DFT results

compound	system	functional	remark	mixing energy relative to isostructural PbSnS2 and PbSnSe2 sheets [meV/atom]
Pb2Sn2Se3S	sheet	PET-MAD-S 1.6 (machine-learned potential)	doubtful: the cell and its end members may not have kept one structure	15.18